Computed values

According to r²SCAN+rVV10 with HSE06 band edges, Bi(01-12)/1L-SnSe (remark: this method failed a lab check: a barrier's change between two contacts, against spectra) has a barrier height Φ_Bn of 0.806 eV and a barrier height Φ_Bp of 0.739 eV. According to r²SCAN+rVV10 with HSE06 band edges, orthorhombic LiC(112) covered by monoclinic In6S7(001) has a valence band offset ΔE_v (positive if lower in LiC) of 2.66 eV and a conduction band offset ΔE_c (positive if lower in LiC) of -1.28 eV. According to r²SCAN+rVV10, tetragonal BaTiO3(100) on cubic ZnAl2O4(100) has a shortest nearest-neighbour distance across the interface of 1.76 Å and a dipole-induced potential shift at the interface of 0.0600 eV. According to a dielectric-dependent hybrid+SOC, the junction between PbTiO3 and Ba0.5Pb0.5TiO3 on Ba0.5Pb0.5TiO3(001) has a valence band offset ΔE_v (positive if lower in Ba0.5Pb0.5TiO3) of 0.287 eV, a calculated band gap E_g of PbTiO3 of 2.42 eV and a calculated band gap E_g of Ba0.5Pb0.5TiO3 of 2.67 eV. According to r²SCAN+rVV10 with HSE06 band edges, tetragonal Sn(100)/tetragonal ZnSnAs2(110), lattice match 3 (remark: this method failed a lab check: a barrier's change between two metals on one substrate) has a barrier height Φ_Bn of 0.254 eV and a barrier height Φ_Bp of 0.389 eV. According to r²SCAN+rVV10 with HSE06 band edges, hexagonal TaB2(10-11)/hexagonal CaTa4O11(10-12) (remark: this method failed a lab check: a barrier's change between two metals on one substrate) has a barrier height Φ_Bn of 1.55 eV and a barrier height Φ_Bp of 3.40 eV. At the r²SCAN+rVV10 level, Fm-3m Ag(110) on Pnma Ca2SiO4(100) shows a shortest nearest-neighbour distance across the interface of 2.33 Å and a dipole-induced potential shift at the interface of 1.81 eV. At the r²SCAN+rVV10 with HSE06 band edges level, B1 NaI(110) covered by cubic ZnS(110), lattice match 3 shows a valence band offset ΔE_v (positive if lower in NaI) of -0.0402 eV and a conduction band offset ΔE_c (positive if lower in NaI) of -1.10 eV.